DFT results

gas-phase dissociation SeH(NEt2) → SeH + NEt2 / ωB97M-V//ωB97X-D3(BJ) (remark: not checked against measurements) / BDE(0 K): 1.95 eV
the reaction Ru(CH3)Cp(CO)2* → RuCp(CO)2* + CH3* on Ru(0001) precovered with 6.3 CH3 per nm², 1.59 nm² cell / RPBE//rev-vdW-DF2 (remark: the layer rearranges into a higher form than its reference, and a lower one may exist; the search may have missed a lower arrangement of the layer) / change in apparent activation energy relative to the clean surface, both measured from the gas phase: 2.56 eV
interstitially incorporated Rh in H-containing amorphous SiBCN (8% H), q = +1, cell-to-cell mean / DFT-r2SCAN (remark: the glass is a bond-switching model; the guest binds to a flaw of the glass in some cells; charge or spin leaves the guest in some cells; an electronic state is unsure) / Bader net charge q_B of Rh at the initial site of the migration path: -0.25 e / net spin moment at the start of migration: 0.0 Bohr magnetons / distance from Rh to its nearest atom at the start of migration: 1.98 angstrom / strain energy of the amorphous host at the initial state of the hop: 1.62 eV
Ir (space group #225), random substitution of iridium by platinum, concentration of 5.8 per 100 host sites / DFT-PBEsol / Fermi-level DOS per atom: 0.90 states/(eV atom)
an O vacancy with added H near the interface of SiO2 on relaxed Si0.25Ge0.75(001), 0.0 Å into the amorphous SiO2 from interface 1 / DFT-HSE06 (remark: one site in one model; this method missed its lab check) / 73Ge isotropic hyperfine interaction at the main spin-bearing atom, charge state 0: -131.0 MHz
Au (space group #225), Sc diffusion via vacancies, substitutional on the Au site, paired with V_Au / RPBE on r2SCAN geometries (remark: not checked against measurements) / 3D migration barrier: 0.88 eV / highest saddle-point energy for solute jumps, relative to the most stable solute–vacancy pair: 0.88 eV / binding energy of the solute–vacancy pair (positive values mean binding): 0.03 eV
MoTe2 (2H polytype, P63/mmc) containing 2.6×10²⁰ Ta atoms per cm³ on 2% of its Mo lattice sites, non-SOC calculation, bulk layered phase, ordered array of charge-neutral dopants, undoped lattice constants from r2SCAN+rVV10 / r2SCAN on r2SCAN+rVV10 geometries (remark: the same calculation in HSE06 missed its lab check; the sampled k-points may miss some valleys) / m*_h,opt: 1.39 m₀ / ω_p (unscreened): 0.508 eV
adsorbate-free Mo(110) surface, ordered monolayer of the carboxylic acid C12H25NO2 (R-COOH → RCOO* + ½ H2, R = 11-aminoundecyl), 3.58 molecules per square nanometre, with 1 in the computational cell / r2SCAN+rVV10 on rev-vdW-DF2 geometries (remark: not checked against measurements; a carboxylate has bent over, and binds through its carbon too) / SAM formation energy per molecule vs the unfunctionalized surface and gas-phase precursor (negative if exothermic): -3.51 eV
4H-SiC (space group #186), complex of substitutional As on the Si site and substitutional vanadium on the Si site, hk configuration on Si sites, total magnetic moment 0 μ_B for q = +2 and 1 μ_B for q = +1 / DD-r2SCAN (remark: the pair isn't bound at some charges; such values missed their lab check) / E_em for electron capture at q = +2 (vertical, if radiative): 2.46 eV / vertical defect-to-conduction-band transition energy, initial charge +1: 3.15 eV / vertical optical emission energy, defect to valence band, charge +1 before capture: 0.36 eV / vertical photoionization energy for hole emission from charge state +2: 1.05 eV
clean (111) surface of Pt, reaction MoCl5 → MoCl4* + Cl* (dissociative adsorption), surface cell area 1.07 nm² / RPBE//r2SCAN+rVV10 (remark: r2SCAN+rVV10 missed its lab check on barriers; its electronic state is in doubt) / transition-state energy relative to the adsorbed state: 0.07 eV / TS energy vs. separated reactants: -0.34 eV / backward reaction barrier: 0.07 eV
short-circuited asymmetric capacitor of tetragonal PbTiO3 (001) (P4mm) on SrRuO3(001) with SrO termination, topped by Al(001), 17 cation planes thick, ending in TiO2, cubic perovskite SrRuO3 and fcc Al strained to fit the film, abrupt single-domain model, polarized away from the top interface, reached by spontaneous reversal from the opposite polarity, at the interface that the polarization points toward / r2SCAN+rVV10 (remark: not checked against measurements; an electrode reconstructed; the film reconstructed here) / areal density of Ti(film)–O(electrode) contacts: 6.6 per nm² / shortest contact distance between film Ti and electrode O atoms: 1.80 angstrom / average contact length d_avg from titanium in the film to oxygen in the electrode: 1.80 angstrom / areal density of O(film)–Sr(electrode) contacts: 26.6 per nm² / shortest contact distance between film O and electrode Sr atoms: 3.01 angstrom / average contact length d_avg from oxygen in the film to strontium in the electrode: 3.01 angstrom
non-crystalline In-Zn oxide of metal composition In:Zn = 5:1, In atom (bonded to 5 O; 2.91 Å from the defect) at interstitial H (charge -1; as H on metal; nearest metals In at 1.9 Å, In at 2.0 Å, In at 2.9 Å, In at 3.1 Å and In at 3.3 Å) / DFT-r2SCAN (remark: not checked against measurements; a learned potential made the glass; usually not the lowest form at this charge; includes a lasting rearrangement of the glass; without the cell's charged background, about 0.2 eV higher per unit of positive charge; with the core hole its sign may differ) / In 1s BE shift (initial state only) vs. mean In BE of the defect-free film: -0.18 eV / ΔE_B(In 1s, initial state) with respect to the same site in the defect-free cell: 0.15 eV
rock-salt PbSe (space group #225), substitutional In on the Pb site, chemical potentials referenced to the elemental phases / DFT-HSE06 (remark: not checked against measurements) / formation energy (E_F = E_g/2): 0.26 eV / equilibrium charge state for a mid-gap Fermi level: 1 e / E_f(q = +1, E_F = E_VBM): -0.10 eV / E_f(q = -1, E_F = E_VBM): 1.02 eV
gaseous ScCl2(OSiMe3), name: dichloro(trimethylsiloxo)scandium / ωB97X-D3(BJ) / Hirshfeld partial charge on scandium: 0.75 e / net charge on each Cl atom from Hirshfeld population analysis: -0.27 e / Hirshfeld partial charge on OSiMe3: -0.20 e
hydroxylated wurtzite ZnO(0001), with 5.6 bridging OH per nm², surface Zn atom (bonded to 4 O; 1.4 Å below the adsorbate-free surface's top heavy atom) beside intact adsorbed ZnEt2, coverage 0.92 per nm² / r2SCAN ΔSCF on r2SCAN+rVV10 geometries (remark: its lab check passed, but had no case like this; the slab has an unscreened polarization field; the slab's own field lowers the top's lines by roughly 0.2 eV against the substrate's; at best metastable, as a reacted form is lower; a bond of the surface opens) / Zn 2p3/2 BE shift from the substrate signal: 0.47 eV / Zn 2p3/2 BE shift from the substrate line (initial-state part only): 0.33 eV
bare Ge(100), with buckled dimers (p(2×2)), reaction MeOH → OMe* + H* (dissociative adsorption), 1.28 nm² cell / transition-state theory on RPBE//r2SCAN+rVV10 (remark: r2SCAN+rVV10 missed its lab check on barriers) / log10 of the reaction rate per free site in s⁻¹ from the gas at 1 Torr and 100 °C: -7.8 / log10 of the reaction rate per free site in s⁻¹ from the gas at 1 Torr and 200 °C: -6.0 / log10 of the reaction rate per free site in s⁻¹ from the gas at 1 Torr and 300 °C: -4.8 / log10 of the reaction rate per free site in s⁻¹ from the gas at 1 Torr and 400 °C: -3.9